Formula	System	Method	Remark	ΔE<sub>B</sub>(O 1s, initial state) with respect to the pristine-film O average [eV]	Initial-state ΔBE(O 1s) vs. the same atom without the defect [eV]
InGaZnO<sub>4</sub> (amorphous, quench rate = 270 K/ps)	O atom (bonded to 2 In and 2 Zn; 3.71 Å from the defect) at interstitial H (charge -1; as a hydroxyl; nearest metals Ga at 2.4 Å, In at 2.5 Å, Zn at 2.6 Å, In at 2.7 Å and Zn at 2.7 Å)	r2SCAN	not checked against measurements; a learned potential made the glass; it may ionize in a larger cell; metals trap two of the electrons, and in HSE06 such forms are almost never as stable as charge +1; includes a lasting rearrangement of the glass; without the cell's charged background, about 0.2 eV higher per unit of positive charge; with the core hole its sign may differ	-0.13	0.06